Simulation summary

Crystal & Space group & System & Method & Result \\
\hline
FeCr₃Nb₂ & R3̄m, No. 166 & - & r²SCAN & density of states within about 0.4 eV of the Fermi level 0.799 states/eV per atom; spin polarisation near the Fermi level 22.11 %; largest spin moment on one atom 2.502 μB \\
Al₂GaIn₃AsP₅ & Cm, No. 8 & - & HSE & volume 23.3 Å³ per atom \\
AlAgMo₃Nb₃ & R3, No. 146 & neutral antisite Nb on the Ag sublattice, 32-atom cell, μ_i = μ_i(pure element) & GGA-PBEsol & formation energy -1.11 eV \\
Sn₂Hg₃RbCsS₈ & P1, No. 1 & - & r²SCAN & electron effective mass 0.32 electron masses \\